Calculated properties

PET-OMat-S (machine-learned potential) gives NiCu (P-6m2) (-3% biaxial strain in the (0001) plane) an energy difference ΔE with respect to the unstrained lattice of 26.13 meV atom⁻¹ and a ⟨σ_∥⟩ (tension positive) of -13.20 GPa.

PBE gives GeHfO4 (I-4m2, no. 119) a Debye temperature from elastic constants of 422.4 K.

r2SCAN predicts that AlBP2 (P3m1, no. 156) (remark: without LO-TO splitting) has a highest phonon wavenumber at q = 0 (without LO–TO splitting) of 701 cm⁻¹.

PBEsol predicts that Hf2KLaO6 (Amm2, no. 38) (at 2 gigapascals) has a calculated smallest valence-to-conduction band gap at the same k-point of 3.675 eV.

PBEsol predicts that AgAlCoTi (P4mm, no. 99) (under biaxial strain of -3.6% in the (001) plane) has a density of states within about 0.2 eV of the Fermi energy of 0.834 states/eV per atom, an avg. Fermi velocity v_F of 2.642 10⁵ m/s, an energy difference ΔE with respect to the unstrained lattice of 15.37 meV atom⁻¹ and a ⟨σ_∥⟩ (tension positive) of -5.244 GPa.

PBEsol predicts that GeNiPdSi (Pmn2_1, no. 31) (under biaxial strain of +1.6% in the (001) plane) has a lattice constant a of 3.501 Å, a lattice parameter b of 5.544 Å, a unit cell dimension c of 5.817 Å, a D_calc of 7.820 g/cc, an average nearest-neighbor distance of 2.371 Å and a distance from germanium to the closest atom in its first coordination shell of 2.408 Å.

MACE-MPA-0 (machine-learned potential) gives AgCoNbRu (Pmmm, no. 47) (remark: doubtful: it relaxed to a cell whose proportions differ from the given one's by over 8%; without LO-TO splitting) a highest phonon wavenumber at q = 0 (without LO–TO splitting) of 232 cm⁻¹.

r2SCAN predicts that BaCaO6Ti2 (P4/mmm, no. 123) has a calculated smallest valence-to-conduction band gap at the same k-point of 2.429 eV.

MACE-MPA-0 (machine-learned potential) gives HfN5V4 (Immm, no. 71) a heat of formation of -1.18 eV per atom.

PET-OMat-S (machine-learned potential) gives PSTiW (P-6m2, no. 187) a heat of formation of -0.54 eV per atom.

RPBE predicts that a two-dimensional crystal of GeSe (biaxially strained in plane by -3%) (remark: doubtful: it relaxed to a cell whose proportions differ from the given one's by over 8%) has a softest optical mode frequency at q = 0 (negative if unstable) of 49.64 cm⁻¹.

PBE gives Ge2Si (C2/m) (+1% biaxial strain in the (001) plane, other dimensions held) an energy difference ΔE with respect to the unstrained lattice of 2.386 meV atom⁻¹ and a ⟨σ_∥⟩ (tension positive) of 1.650 GPa.

PBEsol predicts that Al8Co3Cu3Rh2 (Pmm2, no. 25) (strained +3.38% in shear between [100] and [010]) has a density of states within about 0.4 eV of the Fermi energy of 0.351 states/eV per atom, a degree of spin polarisation around E_F of 3.51 %, a maximum site-projected spin moment of 0.382 μB, an energy difference ΔE with respect to the unstrained lattice of 5.286 meV atom⁻¹ and a shear stress of 4.076 GPa.

SevenNet-l3i5 (machine-learned potential) gives AlC3SiTi5 (R3m, no. 160) a heat of formation of -0.84 eV per atom.

PBE predicts that NbO8V2W (P2/m, no. 10) (+2% strain along the [100] axis, no transverse cell relaxation) has a density of states within about 0.4 eV of the Fermi energy of 0.490 states/eV per atom, a degree of spin polarisation around E_F of 70.04 %, a maximum site-projected spin moment of 1.664 μB, an energy difference ΔE with respect to the unstrained lattice of 3.580 meV atom⁻¹ and a longitudinal stress in uniaxial tension (+) or compression (−) of 5.719 GPa.

LAK gives O4SiTi (F-43m, no. 216) (under biaxial strain of -1.5% in the (001) plane) an energy difference ΔE with respect to the unstrained lattice of 2.903 meV atom⁻¹ and a ⟨σ_∥⟩ (tension positive) of -1.356 GPa.